{"compound": "a-InGaZnO (In:Ga:Zn = 10:1:1)", "system": "Zn atom (bonded to 5 O; to 4 O without the defect; 3.51 Å from the defect) at an O vacancy holding one H (charge -1; as H on metal; the missing O was bonded to 2 In and 1 Ga; nearest metals In at 1.6 Å, In at 2.1 Å, Ga at 2.4 Å, Zn at 3.6 Å and In at 3.9 Å)", "method": "r2SCAN", "remark": "such values missed their lab check; a learned potential made the glass; it may ionize in a larger cell; metals trap two of the electrons, and in HSE06 such forms are almost never as stable as charge +1", "⁶⁷Zn quadrupole coupling constant (C_Q) [MHz]": 16.7, "asymmetry parameter η of the electric field gradient tensor": 0.76}
{"compound": "an adlayer of acac on Al/Cu-terminated θ-CuAl2(101)", "system": "1.88 nm² cell, acac: acetylacetonate", "method": "rev-vdW-DF2", "work function at a coverage of 2.1 per nm² [eV]": 2.86, "average Bader charge per adsorbate at a coverage of 2.1 nm⁻² [e]": -1.07, "work function at a coverage of 3.2 per nm² [eV]": 2.58, "average Bader charge per adsorbate at a coverage of 3.2 nm⁻² [e]": -1.57}
{"compound": "strontium and germanium co-doped zinc blende AlN, 16.7 at.% Sr and 16.7 at.% Ge on the cation sublattice", "system": "zero stress, one Al32Sr8Ge8N48 special quasirandom structure (SQS)", "method": "r2SCAN+rVV10", "ECN(N)": 3.4, "mean interatomic distance from N to its bonded neighbors [Å]": 1.908}
{"compound": "a shorted capacitor of polar (Pca21) Hf0.5Zr0.5O2 (111) between Ru(0001) electrodes", "system": "6 cation planes thick, ordered alloy, hcp Ru strained to fit the film, abrupt single-domain model, polarization counted from cubic fluorite, with W in place of the metal of the electrode's first plane at its top interface", "method": "PBEsol on r2SCAN+rVV10 geometries", "remark": "not checked against measurements", "shift in the average of the top and bottom electron barriers on switching the polarization from down to up [eV]": -0.26, "ΔE (P_up state minus P_down state) [J m⁻²]": 0.05}
{"compound": "cobalt disilicide (CoSi2)", "space_group": "Fm-3m", "system": "Ir diffusion by exchange with a vacancy, Co-site substitutional–vacancy pair, vacancy also on the Co site", "method": "RPBE on r2SCAN geometries", "remark": "not checked against measurements; an upper bound; activation energies built on it missed their lab check", "migration barrier in all three dimensions [eV]": 2.20, "E_saddle,max (solute hops) − E_min (solute–vacancy pair) [eV]": 1.65}
{"compound": "amorphous In-Ga-Zn oxide (In:Ga:Zn = 5:1:3)", "system": "Zn atom (bonded to 4 O; 3.37 Å from the defect) at interstitial H (charge -1; as H on metal; nearest metals In at 1.8 Å, In at 1.9 Å, Zn at 2.7 Å, Zn at 3.4 Å and In at 3.4 Å)", "method": "r2SCAN", "remark": "such values missed their lab check; a learned potential made the glass; usually not the lowest form at this charge; includes a lasting rearrangement of the glass", "⁶⁷Zn quadrupole coupling constant (C_Q) [MHz]": -22.1, "asymmetry parameter η of the electric field gradient tensor": 0.74}
{"compound": "reaction Ru(cymene)(chd)* + O* → Ru(cyclo[C(C(CH3)2)CHCHC(CH3)CHCH])(chd)* + OH* on Ru(10-11)", "system": "chd: 1,3-cyclohexadiene, cymene: p-cymene", "method": "RPBE//rev-vdW-DF2", "remark": "this method puts whole depositions too far uphill; an adsorbate's ring lies on the surface, and has nearly left its metal", "surface reaction energy ΔE, each adsorbate in its own cell [eV]": -1.71}
{"compound": "alpha-quartz GeO2", "space_group": "P3121", "system": "Al on Ge's site next to Al on Ge's site, in its lowest form at each charge", "method": "HSE06", "remark": "the supercell may bias an open shell's anisotropy; not checked against measurements", "rate of change of the formation energy with equibiaxial tensile strain in (001), charge -1, Fermi level at the top of the valence band [meV/%]": -57, "dE_f/dε for uniaxial stress ∥ [100] (ε > 0 in tension, q = -1, E_F = E_VBM, min. over orientations) [meV/%]": -29, "max ∂E_form/∂ε for [100] uniaxial stress, tension positive, maximum taken over orientations, charge state q = -1, ε_F = VBM [meV/%]": -16}
{"compound": "hydroxylated rutile SnO2 (110) surface with terminal and bridging OH densities of 4.7 and 4.7 nm⁻² respectively", "system": "reaction O-H* + TiCl4 → O-TiCl3* + HCl (first ligand exchange), 1.29 nm² surface cell", "method": "transition-state theory on rev-vdW-DF2//r2SCAN+rVV10", "remark": "r2SCAN+rVV10 missed its lab check on barriers; sensitive to the slab's thickness; the saddle may be that of another motion", "log₁₀ of the rate of crossing the barrier from the gas, per free site, in s⁻¹, at p = 1 Torr and T = 100 °C": 4.5, "log₁₀ of the rate of crossing the barrier from the gas, per free site, in s⁻¹, at p = 1 Torr and T = 200 °C": 4.1, "log₁₀ of the rate of crossing the barrier from the gas, per free site, in s⁻¹, at p = 1 Torr and T = 300 °C": 3.8, "log₁₀ of the rate of crossing the barrier from the gas, per free site, in s⁻¹, at p = 1 Torr and T = 400 °C": 3.6, "common logarithm of the rate constant in s⁻¹ for going from an intermediate over the barrier at 100 °C": 5.2, "common logarithm of the rate constant in s⁻¹ for going from an intermediate over the barrier at 200 °C": 7.2}
{"compound": "4H-carborundum", "space_group": "P6_3mc", "system": "O_C–Al_Si pair, 4H polytype, charge 0, spin 1/2, on the hexagonal site of C and the quasi-cubic site of Si, about C1 symmetry, nucleus: Si with 4 C at 1.87 to 1.89 Å, 2.9 Å from the atom with the most spin, the highest in isotropic coupling's size of 3 such", "method": "HSE06", "remark": "the isotropic part lacks core polarization", "weakest principal silicon-29 hyperfine coupling [MHz]": -37.7, "intermediate-magnitude principal value of the ²⁹Si hyperfine tensor [MHz]": -38.8, "largest-magnitude principal component of A(²⁹Si) [MHz]": -44.9}
{"compound": "molybdenum (Mo)", "space_group": "Im-3m", "system": "Mn-O pair (Mn on Mo's site and interstitial O), 108-atom host supercell, defects separated by 1.88 Å, no host atom adjacent to both, 5 molybdenum atoms next to the oxygen", "method": "r2SCAN", "closest O-Mo contact [Å]": 1.97}
{"compound": "amorphous HfO2 with 6.7 F per nm²", "system": "surface Hf atom (bonded to 5 O and F, and to Cl of the adsorbate; 3.3 Å below the adsorbate-free surface's top heavy atom) beside intact adsorbed AlMe2Cl, coverage 0.84 per nm²", "method": "HSE06 ΔSCF on r2SCAN+rVV10 geometries", "remark": "its lab check passed, but had no case like this; one small patch, and a learned potential made the glass; the surface is metastable, as it has a lower form; its calibration, in a metal, may not carry over; less sure for a transition metal in a compound", "Hf 4f7/2 BE (vs. E_vac of the adsorbate-free surface, one-point calibration to experiment) [eV]": 22.74}
{"compound": "surface reaction between PtF6* and Si(CH3)3* giving PtF5* and SiF(CH3)3* on platinum (111)", "method": "RPBE//rev-vdW-DF2", "remark": "the saddle is only one stage's, and another may be higher; a lower minimum lies just before the saddle; DFT didn't follow the whole path", "activation barrier with respect to the separately adsorbed reactants [eV]": 0.76}
{"compound": "intermediate in the aqueous cleavage of the Si-O bond of SiH(GeH3)2-OH (a cluster model of SiGe) by acid hydrolysis with H3O⁺", "system": "3 further explicit waters, etchant at 1 mol/L, associative path; at this point: adduct", "method": "ωB97M-V/SMD//B3LYP-D4", "Si–O(leaving group) Wiberg bond index": 0.45, "IAO charge on the central Si atom [e]": 0.68, "leaving O atom charge (IAO) [e]": -0.72}
{"compound": "orthorhombic strontium bismuth tantalum oxide", "space_group": "Cmc2_1", "system": "Pd_i center", "method": "r2SCAN", "nearest-neighbour distance d_NN of Pd (neighbour: O), charge +4 [Å]": 2.00, "nearest-neighbour distance d_NN of Pd (neighbour: O), charge +3 [Å]": 2.01, "nearest-neighbour distance d_NN of Pd (neighbour: O), charge +2 [Å]": 2.02, "nearest-neighbour distance d_NN of Pd (neighbour: O), charge +1 [Å]": 2.15, "nearest-neighbour distance d_NN of Pd (neighbour: O), charge 0 [Å]": 2.02}
{"compound": "Ti2AlC", "space_group": "P6_3/mmc", "system": "vanadium diffusion by exchange with a vacancy, V substituting for Al together with an Al vacancy as the initial state, whose lowest-energy solute-vacancy complex places V on an Ti site", "method": "r2SCAN", "remark": "this method missed its lab check; an upper bound; diffusion in real samples may be far faster", "activation energy of diffusion with equilibrium vacancies, referenced to bulk Al [eV]": 3.89}